DFT results

formula & symmetry & theory & result \\
\hline
nickel titanium oxide NiTi$_{2}$O$_{5}$ & C2/c & r²SCAN+U & elastic stiffness C46 6.2 GPa \\
calcium cobalt silicide CaCoSi$_{2}$ & P2$_{1}$/m & r²SCAN & elastic stiffness C11 231 GPa; elastic stiffness C12 64.8 GPa; elastic stiffness C13 46.2 GPa; elastic stiffness C22 210 GPa; elastic stiffness C23 72.6 GPa; elastic stiffness C33 195 GPa \\
Rb2TcI4Br2 & C2/m & r²SCAN+rVV10 & elastic stiffness C44 5.9 GPa; elastic stiffness C55 11.5 GPa; elastic stiffness C66 9.0 GPa; elastic stiffness C15 -1.7 GPa; elastic stiffness C25 -0.2 GPa; elastic stiffness C35 0.1 GPa \\
Ba2Mg16Al & R3m & r²SCAN & elastic stiffness C11 67.2 GPa; elastic stiffness C12 19.1 GPa; elastic stiffness C13 12.6 GPa; elastic stiffness C33 77.8 GPa; elastic stiffness C44 23.6 GPa; elastic stiffness C14 -0.6 GPa \\